We ran r2SCAN on ternary skutterudite Co2Se3Sn3 and found that its volume is 20.8 Å3/atom. We ran r2SCAN on H5LuNiSr [P2_1/m] and found that its shear modulus is 38 GPa and its modulus of elasticity is 96 GPa. When As6CaSi4Zn2 [P3] is calculated with r2SCAN (remark: without LO-TO splitting), the top zone-centre optical mode is 513 cm-1. When the (11-20) InSb2 surface [P-3m1] is calculated with r2SCAN (remark: perhaps lowered by a distortion), the surface energy per unit area is 0.33 J m-2. When Li2MnF4 [P4122] is calculated with r²SCAN+U, the shear modulus is 27 GPa and the modulus of elasticity is 69 GPa. When Sc2TaC3 [Immm] is calculated with r2SCAN, the ρ_calc is 7.11 g/cm3, the formation energy with respect to competing phases is 74 meV atom⁻¹, the atomization energy per atom is 7.15 eV per atom and the electronic DOS g(EF) is 0.36 per eV per atom. We ran r2SCAN on dialuminum tritelluride (Al2Te3) [Cmc2_1] and found that its formation energy per atom is -0.51 eV per atom. As measured, Al2Te3 (phase not stated) has a formation enthalpy of -78 kcal/mol (298 K, combustion microbomb calorimetry). We ran r2SCAN on BiInNaSb3 [Pnma] (temperature: 300) and found that its lattice thermal conductivity along the most conductive direction at 300 K (BTE, r2SCAN) is 1.31 W m⁻¹ K⁻¹, its direction-averaged phonon thermal conductivity of the isotopically pure crystal at 300 K from the Boltzmann transport equation with r2SCAN is 0.66 W m⁻¹ K⁻¹, its 4ph scattering rate Γ_4ph normalised by the total rate for heat-carrying modes at 300 K (BTE with r2SCAN force constants) is 22.1 %, its phonon mean free path at 50% cumulative lattice thermal conductivity at 300 K (BTE, r2SCAN) is 11.4 nm, its lattice contribution to the thermal conductivity along a at 300 K (Boltzmann transport, r2SCAN functional) is 0.32 W m⁻¹ K⁻¹ and its lattice thermal conductivity along the b axis at 300 K (BTE, r2SCAN) is 1.31 W m⁻¹ K⁻¹.